| Crystal | Space group | System | Functional | Remark | Result |
|---|---|---|---|---|---|
| beta-Ga₂O₃ | - | lithium replacing gallium, 4i Wyckoff site, 4 O neighbours, mean distance 1.85 Å | r2SCAN meta-GGA | this charge state isn't settled | Q_Bader(Li), q = +4 0.89 e; Q_Bader(Li), q = +3 0.89 e; Q_Bader(Li), q = +2 0.90 e; Q_Bader(Li), q = +1 0.89 e; Q_Bader(Li), q = 0 0.89 e |
| LiF(100) | - | top Li atom (originally bonded to 5 F) carrying 1 acac (the surface has 1 F fewer), 1.18 nm² cell | r²SCAN+rVV10 | - | atoms-in-molecules (AIM) Bader charge of Li 0.92 e; total Bader charge of the ligands -0.92 e; Δz(Li), outward positive 0.09 Å; shortest Li–surface bond length 1.93 Å; number of unbroken bonds between the Li atom and the surface 4 |
| Cu2O | Pn-3m | Li on Cu's site | r2SCAN meta-GGA | - | Q_Bader(Li), q = 0 0.89 e |
| wurtzite BeO | P63mc | interstitial Li | r2SCAN meta-GGA | - | Q_Bader(Li), q = +1 0.85 e |
| alpha-Si3N4 | P31c | interstitial Li | r2SCAN meta-GGA | this charge state isn't settled; may be far off, from a poor partition | Q_Bader(Li), q = -1 0.90 e |
| zinc-blende AlAs | - | lithium in an interstitial position | r2SCAN meta-GGA | - | Q_Bader(Li), q = +1 0.86 e |